Within SevenNet-l3i5 (machine-learned potential), Cr8Pt (I4/mmm) is found to have an elastic constant C44 of 83.18 GPa, a Poisson's ratio (Hill average) of 0.387, a longitudinal speed of sound in a polycrystal of 5.924 km/s, a transverse speed of sound in a polycrystal of 2.544 km/s and an elastic Debye temperature of 372.4 K. Within MVS, cubic MnIrCoSn (F4̄3m, No. 216) is found to have a net moment of 1.28 μB/atom.